DFT results

Crystal; Space group; System; Method; Remark; Maximum zone-center phonon frequency (no LO-TO splitting) [cm-1]
PtNiO4; P2/m; -; r²SCAN+D3(BJ); without LO-TO splitting; 625
Ag2GeSiS4; Fmm2; -; DFT (r2SCAN); without LO-TO splitting; 523
CaZrV₂O₈; I4̄m2, No. 119; -; PET-MAD-S 1.6 (machine-learned potential); without LO-TO splitting; 912
ZrNbCB; P4/mmm, No. 123; -; DFT (PBEsol); without LO-TO splitting; 619
In₄N₃As; P3m1, No. 156; ε_[0001] = -3.6%, uniaxial; DFT (r2SCAN); "doubtful: the k-mesh, or the interpolation on it, may be too coarse; without LO-TO splitting"; 551
Cs2HgSiSe4; I-4; -; hybrid DFT (HSE06); without LO-TO splitting; 405
Al₂S₂Se; Cc, No. 9; -; PET-OMat-S (machine-learned potential); without LO-TO splitting; 488
MoGeO2; R-3m; -; HSE12s; without LO-TO splitting; 608